First-principles data

HSE06 gives Y on Ca's site in CaF2 (Fm-3m) (in its lowest form at each charge) (remark: not checked against measurements) a ΔE_form at ε_vol = -1.5% (hydrostatic), q = +1, E_F at VBM of -3 meV, a ΔE_form at ε_vol = +1.5% (hydrostatic), q = +1, E_F at VBM of 4 meV, a ΔE_form (-2% biaxial strain, (001) plane, q = +1, E_F at VBM) of 60 meV, a ΔE_form (+2% biaxial strain, (001) plane, q = +1, E_F at VBM) of 124 meV, a formation energy relative to the unstrained crystal at -1% strain under [110] uniaxial stress, charge +1, Fermi energy at the valence band edge of 6 meV and a formation energy relative to the unstrained crystal at +1% strain under [110] uniaxial stress, charge +1, Fermi energy at the valence band edge of 15 meV.
PBEsol gives Ga on Si's site in fluorite-type CoSi2 (Fm-3m) (remark: not checked against measurements) a ΔE_f at a hydrostatic volume change ΔV/V_0 = -1.5% of 59 meV, a ΔE_f at a hydrostatic volume change ΔV/V_0 = +1.5% of -58 meV, a ΔE_f at -2% biaxial strain in the (001) plane of 55 meV, a ΔE_f at +2% biaxial strain in the (001) plane of -62 meV, a change in defect formation energy at -1% strain under uniaxial stress along [100] of 9 meV and a change in defect formation energy at +1% strain under uniaxial stress along [100] of -10 meV.
HSE06 predicts that the Si–Li complex (SiGa–LiZn) in IGZO (P2/m, monoclinic) (cations ordered, energetically most favourable configuration at each charge) (remark: not checked against measurements) has a change in defect formation energy at -1.5% volumetric strain under hydrostatic deformation, charge state 0 of -82 meV, a change in defect formation energy at +1.5% volumetric strain under hydrostatic deformation, charge state 0 of 65 meV, a formation enthalpy change of the defect in charge state 0 with -2% equibiaxial strain in the (001) plane of -243 meV, a formation enthalpy change of the defect in charge state 0 with +2% equibiaxial strain in the (001) plane of 174 meV, a change in defect formation energy at -1% strain under uniaxial stress along [100], charge state 0 of -14 meV and a change in defect formation energy at +1% strain under uniaxial stress along [100], charge state 0 of 10 meV.
HSE06 gives the O–O complex (O_i–O_N) in β-silicon nitride (lowest-energy configuration for each charge state) (remark: not checked against measurements) a ΔE_form at ε_vol = -1.5% (hydrostatic), q = -3, E_F at VBM of 120 meV, a ΔE_form at ε_vol = +1.5% (hydrostatic), q = -3, E_F at VBM of -132 meV, a ΔE_form (+2% biaxial strain, (001) plane, q = -3, E_F at VBM) of -439 meV, a strain-induced shift in formation energy for the lowest-energy defect orientation, uniaxial stress along [100], -1% strain, q = -3, E_F = E_VBM of -69 meV and a strain-induced shift in formation energy for the lowest-energy defect orientation, uniaxial stress along [100], +1% strain, q = -3, E_F = E_VBM of -135 meV.